Calculated properties

Ag$_{3}$GeS$_{4}$ (I$\bar{4}$2m) by r²SCAN => electronic DOS at the Fermi energy 0.95 per eV per atom